Calculated properties

amorphous HfO$_2$ surface with an OH density of 6.7 nm⁻², reaction O-H* + HfCpCl3 → O-Hf(C5H5)Cl2* + HCl (HfCpCl3 = trichloro(cyclopentadienyl)hafnium) at a full inhibitor layer of aniline (bound by aniline + OH* → C6H6N* + H2O; 4.2 per nm²), surface cell area 1.19 nm² by optB88-vdW//r²SCAN+rVV10 (remark: not checked against measurements; one patch of a glass that a learned potential made) => reaction energy (from the separated reactants to the separated products) 2.16 eV